free-standing HfO2 slab (parent phase: tetragonal P42/nmc, orientation: (112), cation layers: 8), planes indexed using lattice constants 3.6, 3.6, 5.2 Å, after adsorption of 3 HCl on each face of the 36 Å² cell; LDA on r2SCAN+rVV10 geometries (remark: not checked against measurements; it may have no barrier to the lower form; only metastable); surface energy (mean of both faces, relative to the crystal and free HCl at 0 K): -0.56 J/m2; energy relative to the bulk monoclinic (P21/c) phase and free HCl at 0 K: -45.7 meV per cation; energy change from the bare film (per HCl taken up, negative if favorable): -1.874 eV